DFT results

In3Al2Sb5 (R3m), (11-20) surface, 4.5 Å film by r²SCAN → calculated direct band gap 1.652 eV
BaZnSe$_{2}$ (101) (P4$_{2}$/m), 8.5 Å slab by HSE06 → calculated direct band gap 3.134 eV
AgCd$_{2}$AlS$_{4}$ (100) (I$\bar{4}$2m), 11.5 Å slab by r²SCAN → calculated direct band gap 1.826 eV
RbGeF2Cl (P21/m), (010) surface, 15.0 Å film by HISS → calculated direct band gap 5.108 eV
Bi5SbSe3Te6 (Cm), sheet, 1 layer by HSE12 → calculated direct band gap 1.661 eV
YScAl$_{2}$N$_{4}$ (11$\bar{2}$0) (R3m), 4.7 Å slab by HISS → calculated direct band gap 2.571 eV
Sc$_{2}$In$_{3}$GaN$_{6}$ (100) (C2/m), 4.8 Å slab by HISS+SOC (remark: doubtful: the gap is so narrow that the bands may be crossed or inverted) → calculated direct band gap 0.457 eV
ScAgSnS$_{3}$ (010) (Cmcm), 20.5 Å slab by HSE06 → calculated direct band gap 1.997 eV